compound	space group	case	theory	remark	result
FeMoCo16	C2/m	-	DFT-r2SCAN	doubtful	mean atomic volume 11.1 Å³/atom
YbAu2(110) surface	I4/mmm	5.2 Å thick layer	SG4	doubtful	DOS within ~0.2 eV of E_F 0.282 states/eV per atom
In2Si2O7	Fd-3m	Ge incorporated on the Si sublattice (Ge_{Si}), 1 of 8 replaced	DFT-HSE06	-	substitution energy E_sub 3.10 eV
Mg5Y	-	film, in (101) orientation,, approximately 13 Å in thickness, {301}-oriented in the parent tetragonal frame, cadmium in place of the outermost magnesium	DFT-PBEsol	-	DOS within ~0.2 eV of E_F 0.718 states/eV per atom